Simulation summary

According to r2SCAN, tetragonal Cs3LiSr6Si16 [I-42d] has a heat of formation of -0.19 eV/atom.

According to r2SCAN, hexagonal ZrBeB [P6_3/mmc] has a mass per unit volume of 5.24 g/cm3, an E_compound − E_competing phases of 20 meV per atom, an E_coh of 5.86 eV/atom and a DOS at the Fermi level of 0.36 per eV per atom.

According to HSE06, triclinic Li4NbO5 [P-1] has a theoretical lowest direct bandgap of 2.52 eV, a mass per unit volume of 3.56 g/cm3 and an E_compound − E_competing phases of 121 meV per atom.

According to r2SCAN, LiIn2Si2N5 [P21] has a net magnetic moment μ of 0.00 μ_B/atom.

According to HSEsol, orthorhombic Cs3LiInSn2Bi [P2_12_12_1] has a heat of formation of -0.33 eV/atom.

According to r2SCAN, triclinic BiCrBPTe6 [P1] has a heat of formation of -0.20 eV/atom.

At the r²SCAN+U+rVV10 level, monoclinic FeNb2O7 [P2/c] shows a mass per unit volume of 5.23 g/cm3 and an E_compound − E_competing phases of 130 meV per atom.

According to r2SCAN, monoclinic MoMnCo2B2 [P2_1/m] has a site magnetic moment (max.) of 3.09 μB, a volume magnetization μ_0M of 0.00 T, an abs((N_↑ − N_↓)/(N_↑ + N_↓)) at E_F of 0.00 % and an energy of the lowest non-ferromagnetic order relative to the ferromagnetic state of -104 meV per magnetic atom.

According to r²SCAN+rVV10, trigonal SrAs2O6 [P-31m] has a heat of formation of -2.00 eV/atom.

According to r²SCAN+U+rVV10, Bi2Co2O5 [Pca21] has a heat of formation of -1.27 eV/atom.

At the r²SCAN+rVV10 level, hexagonal InTaS4 [P6_3/mmc] (remark: the magnetic order is undecided) shows a net magnetic moment μ of 0.14 μ_B/atom.

At the r²SCAN+rVV10 level, CsMn4AsTe3 [Amm2] shows a V/N of 33.0 Å3/atom.